{"compound": "C18H18Br2N2O2", "space_group": "P-1", "system": "at a pressure of 2 GPa", "method": "r2SCAN+D3(BJ)-ATM", "reciprocal of the direction-averaged inverse hole effective mass [m₀]": 2.001}
{"compound": "Ca4SnTe5", "space_group": "I4/mmm", "method": "DFT-r2SCAN", "reciprocal of the direction-averaged inverse hole effective mass [m₀]": 0.106}
{"compound": "AgF2H", "space_group": "R-3m", "method": "DFT-PBEsol", "remark": "doubtful", "reciprocal of the direction-averaged inverse hole effective mass [m₀]": 5.093}
{"compound": "Rb2SnCl4", "space_group": "C2/m", "method": "DFT-PBEsol", "reciprocal of the direction-averaged inverse hole effective mass [m₀]": 1.842}